Simulation summary

- BaPt2In (space group R-3m): r2SCAN nearest-neighbour bond length d(Pt–In) 2.73 Å, nearest-neighbour bond length d(Ba–Pt) 3.23 Å
- Ca₅Cu₂Rh₂O₁₂ (space group P1, triclinic): r2SCAN+U ΔHf -2.00 eV/atom
- YbFeTeO₆ (space group P3̄1c, trigonal): r2SCAN+U volume magnetization μ0M 0.43 T
- SmMg₂Cu₉ (space group P6₃/mmc, hexagonal): r2SCAN average Bader volume of Sm 17.7 Å^3, average Bader volume of Mg 6.3 Å^3, average Bader volume of Cu 15.8 Å^3
- TaW₃Mo₄ (space group Immm, orthorhombic): r2SCAN ε2 at 0.5 eV excluding the intraband (Drude) term 37, ε2 at 0.75 eV excluding the intraband (Drude) term 29, ε2 at 1 eV excluding the intraband (Drude) term 28, ε2 at 1.25 eV excluding the intraband (Drude) term 30, ε2 at 1.5 eV excluding the intraband (Drude) term 31, ε2 at 2 eV excluding the intraband (Drude) term 27
- HgGaCl (space group P-1): r2SCAN+rVV10 cell volume per atom 27.0 Å³ per atom
- Cu₃O₂(BO₃) (space group P2₁/c, monoclinic): r2SCAN shifted to the HSE06 gap real part of the refractive index at 589 nm with the electric field 23° off the a axis 1.87, nb(589 nm) 1.63, n(589 nm) at 20° from c 3.16
- CaIrZnAl (space group Amm2), 193Ir Mössbauer spectrum: r2SCAN site-averaged isomer shift δIS (rel. to Ir metal) 1.25 mm/s